LDA on r2SCAN+rVV10 geometries gives a free-standing ZrO2 slab (parent phase: polar orthorhombic Pca21, orientation: (111), cation layers: 6) (P ∥ c, 1 OH⁻ (positive face) and 1 H⁺ (negative face) per 46 Å² cell, with 2 Al in place of Zr and 1 missing O, dopants in the midplane layers) (remark: not checked against measurements) an energy to dissolve Al from α-alumina, with the displaced host cations forming monoclinic ZrO2 of 1.303 eV per Al.